Calculated properties

formula, symmetry, functional, shear modulus G [GPa], Young's modulus E [GPa]
CaFe2As2, #139, r²SCAN, 23, 62